Simulation summary

At the PBEsol level, neutral V_In (next to 6 As) in In3PAs2 (space group P-3m1) (24-site supercell) shows an electronic density of states near the Fermi level (within about 0.4 eV) of 0.528 states/eV per atom.
According to PBEsol, La2Fe2Al2C (space group C2/m) has a calculated Eg of 0.00 eV.
At the r2SCAN level, CuNiO2 (space group I4_122) shows an electronic density of states near the Fermi level (within about 0.4 eV) of 0.510 states/eV per atom and an alloy formation enthalpy from the P42/mmc parent compounds CuO and NiO of 6.906 meV/atom.
According to HSE12, the Ta3W4(001) surface (space group I4/mmm) (11.3 Å thick layer) has a WF of 4.23 eV.
At the HSE06 level, Zn_As (3-fold site) in Cd2GeAs4 (space group Pnma) (1 of 16 replaced) shows a calculated HOMO-LUMO energy gap ΔEHL of 0.000 eV.
According to optB88-vdW, the (100) surface of CaCoNiGe2 (space group I-4m2) (5.9 Å film) (remark: doubtful: it includes the strain energy of another functional's geometry) has a γ_surf of 1.52 J/m^2.
At the r2SCAN level, K2Cd2SSe2 (space group C2/m) shows an average electron effective mass of 0.23 m₀.
According to r²SCAN+SOC, Zn_In in Pd8In2Bi (space group Cmmm) (1 of 6 replaced) (remark: doubtful: it includes the strain energy of another functional's geometry) has a substitutional energy of 0.77 eV.
According to OFR2, neutral V_Ta (site 3 of 3) in Ta7Nb9 (space group Pm-3m) (32-site supercell) has an electronic density of states near the Fermi level (within about 0.4 eV) of 1.222 states/eV per atom.
At the r²SCAN+D3(BJ) level, a freestanding sheet of 12H-cadmium iodide (space group P-3m1) (1L nanosheet) shows an EA of 3.74 eV.
At the LDA level, the SrPdZnGe2(100) surface (space group I-4m2) (8.5 Å thick layer) shows a WF of 4.04 eV.
At the PET-OMAD-S+D3(BJ) (machine-learned potential) level, Sr6AlGa3As8 (space group P1) shows a formation energy of -0.91 eV/atom.
According to r²SCAN+SOC, Hf4InC2As (space group P-6m2) has an electronic density of states near the Fermi level (within about 0.4 eV) of 0.362 states/eV per atom.
According to r²SCAN0, a neutral As vacancy in Na2ThAs2 (space group P-3m1) (45-atom cell) has a calculated largest eigenvalue gap in the neighborhood of the Fermi level of 0.924 eV, a total spin moment per cell of 1 μB and a largest atomic spin magnetic moment of 0.054 μB.
According to r2SCAN, Ag2AuNTe4 (space group P-42_1m) has a volume per atom of 26.9 Å³ per atom.
According to PBEsol, Ta5Ni8 (space group R-3m) has a formation energy of -0.26 eV/atom.
According to HSE12s, the (100) surface of SrNi2Si (space group Pmmn) (7.9 Å film) (remark: doubtful) has an electronic density of states near the Fermi level (within about 0.2 eV) of 0.360 states/eV per atom.
According to r2SCAN, neutral Sc_Ga (next to 8 Ga and 4 Hf) in ScHfGa6 (space group P4/mmm) (32-site supercell) has a mean radial displacement of the defect's first coordination shell (positive outward) of 0.019 Å and a maximum host-atom displacement of 0.157 Å.
At the r2SCAN level, the (100) surface of SrZn3 (space group Pmmn) (4.3 Å film) shows a γ_surf of 0.86 J/m^2.
At the HSE06 level, neutral O_i in Ir8Pt (space group I4/mmm) (supercell of 27 atoms, under iridium-rich conditions) (remark: doubtful: it includes the strain energy of another functional's geometry) shows a ΔEf of 2.54 eV.
According to r²SCAN+rVV10, the Mg3Pd4Al2(0001) surface (space group P-3m1) (8.4 Å thick layer) (remark: doubtful: it includes the strain energy of another functional's geometry) has a γ_surf of 1.08 J/m^2.
At the PBEsol level, the TiTa2(110) surface (space group I4/mmm) (9.3 Å thick layer) shows a WF of 4.81 eV.
At the SG4 level, a (110) film of TiNbVIr (about 13 Å thick, with Pt for the outermost Ir) shows a calculated Eg of 0.00 eV.
According to rVV10, a freestanding sheet of MoReSe4 (space group Pmmn) (1L nanosheet) has a WF of 4.55 eV.
According to r2SCAN, ZrMoO4 (space group Cmmm) has a lattice parameter a of 6.709 Å, a cell length b of 6.742 Å and a c of 3.229 Å.
According to PBEsol, the (110) surface of Hf3SiN (space group Cmcm) (6.4 Å film) has a WF of 3.55 eV.
According to r2SCAN, a slab cut parallel to the (110) plane of IrCoCuAl (approximately 8 Å thick, with Ga on the outermost Al sites) has an electronic density of states near the Fermi level (within about 0.2 eV) of 0.597 states/eV per atom, a spin polarisation near the Fermi level of -25.50 % and a largest atomic spin magnetic moment of 1.994 μB.
According to PBEsol, Ge_As (8-fold site) in CaRh4As3 (space group P4/mmm) (1 of 12 replaced) has an electronic density of states near the Fermi level (within about 0.4 eV) of 0.418 states/eV per atom.
At the r²SCAN+SOC level, CaRu2Ga3 (space group Cmcm) (remark: doubtful: it includes the strain energy of another functional's geometry) shows a formation energy of -0.43 eV/atom.
According to GW (G0W0@HSE06), BaLaNO (space group Pmc2_1) (remark: doubtful: the step to a band edge, which was taken from another method's bands, may not hold here) has a calculated largest eigenvalue gap in the neighborhood of the Fermi level of 1.937 eV and a calculated HOMO-LUMO energy gap ΔEHL of 1.937 eV.
At the AM05 level, a slab cut parallel to the (100) plane of RuRh4Pt4 (film thickness ~8 Å, plane indexed on the ordered lattice, Pd replacing the outermost Pt atoms) shows a WF of 4.41 eV.
At the HSE06 level, neutral V_Zr (next to 4 S and 2 Se) in a sheet of Zr3S2Se4 (27-site supercell) (remark: doubtful) shows an EA of 4.55 eV.